{"compound": "wurtzite AlN alloyed with Sr and Zr at 12.5% and 12.5% of the cation sites, respectively", "system": "zero external stress, random alloy modelled by one Al36Sr6Zr6N48 SQS, no domain walls", "method": "DFT (LDA)", "remark": "not checked against measurements", "elastic constant C11 [GPa]": 272, "elastic constant C12 [GPa]": 129, "elastic constant C13 [GPa]": 113, "elastic constant C33 [GPa]": 248, "elastic constant C44 [GPa]": 76}
{"compound": "one Ne atom on free-standing monolayer h-BN with a single B vacancy", "system": "at the transition state for passing through", "method": "rev-vdW-DF2 on r²SCAN+rVV10 geometries", "total spin moment M_s [μB]": 1, "size of the largest atomic moment that opposes the main one (in its PAW sphere) [μB]": 0.61, "size of the largest atomic moment (in its PAW sphere) [μB]": 0.62}
{"compound": "gas-phase electron-impact dissociative ionization e + Mo(CO)2(PF3) → Mo(CO)2⁺ + PF3 + 2e", "method": "PBE0-D3(BJ)//ωB97X-D3(BJ)", "remark": "not checked against measurements", "thermochemical onset at 0 K [eV]": 9.57}
{"compound": "Y-doped zinc-blende Al0.83Sc0.17N (12.5% of cations replaced)", "system": "σ = 0, single SQS configuration, Al34Sc8Y6N48", "method": "r²SCAN+rVV10", "remark": "not checked against measurements", "energy difference from the wurtzite phase, E − E_wurtzite [meV per formula unit]": 102.9}
{"compound": "InLuPd", "space_group": "P-62m, No. 189", "system": "orientation-averaged, single crystal, diffuse surface scattering (p = 0)", "method": "r²SCAN+SOC + a Boltzmann size-effect model", "remark": "not checked against measurements; its bulk resistivity comes from a calculation that missed its lab check", "electrical resistivity as a 5 nm thin film at 295 K [μΩ cm]": 69.6, "electrical resistivity as a 10 nm thin film at 295 K [μΩ cm]": 58.1, "electrical resistivity as a 20 nm thin film at 295 K [μΩ cm]": 52.3, "electrical resistivity as a 50 nm thin film at 295 K [μΩ cm]": 49.1}
{"compound": "polar orthorhombic ZrO2 with Ge substituting for 6.25% of the cations", "system": "uniform cation-plane-crossing switching path through Pbcm (oxygen crosses), (111) film, ε_biax = -1%, one quasirandom Zr30Ge2O64 cell", "method": "r²SCAN+rVV10", "volume per cation site at the transition state [Å^3]": 32.70, "calculated band gap (at the transition state) [eV]": 4.06}
{"compound": "Cl-precovered Mo(110) (8.0 Cl per nm²) with adsorbed MoO2Cl2", "system": "slab cell with a surface area of 1.12 nm²", "method": "RPBE//rev-vdW-DF2", "remark": "the same calculation in rev-vdW-DF2 missed its lab check on clean surfaces; the layer rearranges into a higher form than its reference, and a lower one may exist; it may split as it lands", "E_ads − E_ads(clean surface), positive if weaker [eV]": 4.14}
{"compound": "bare (100) face of TiN", "system": "isopropanol adsorbed, 1.16 nm² supercell, gas pressure 10 Pa", "method": "transition-state theory on r²SCAN+rVV10", "remark": "not checked against measurements; its electronic state is in doubt", "lg θ_eq for molecular adsorption at 250 °C, with no reactions considered": -4.2}